Calculated properties

PBE+D3(BJ) predicts that Bi4 S5 Te1 (C2/m, #12) has a ρ<sub>calc</sub> of 6.964 g/cm³, a ⟨d<sub>NN</sub>⟩ of 2.800 Å, a unit-cell parameter a of 18.78 Å, a b-axis lattice constant of 4.080 Å, a c of 7.051 Å and a lattice angle β of the conventional cell of 97.39 °.
DFT-PBEsol gives Cd1 Hg2 Se3 Te3 Zn3 (P31m, #157) a ρ<sub>calc</sub> of 6.516 g/cm³, a ⟨d<sub>NN</sub>⟩ of 2.591 Å, a unit-cell parameter a of 7.399 Å, a c of 7.146 Å, an avg. distance from Hg to its 4 NNs of 2.728 Å and an avg. distance from Cd to its 4 NNs of 2.713 Å.
DFT-r2SCAN predicts that Cr5 Si2 V1 (P-4m2, #115) has a ρ<sub>calc</sub> of 6.672 g/cm³, a ⟨d<sub>NN</sub>⟩ of 2.305 Å, a unit-cell parameter a of 4.503 Å, a c of 4.506 Å, an avg. distance from V to its 14 NNs of 2.620 Å and an avg. distance from Cr to its 14 NNs of 2.616 Å.
DFT-r2SCAN gives Ca3As2O8 (R-3m) a ρ<sub>calc</sub> of 4.019 g/cm³, a ⟨d<sub>NN</sub>⟩ of 1.830 Å, a unit-cell parameter a of 5.492 Å, a c of 18.89 Å and an avg. distance from As to its 4 NNs of 1.693 Å. When Ca3As2O8 (phase not stated) is measured, the density is 3.62 g/cm³ (298 K, amorphous powder).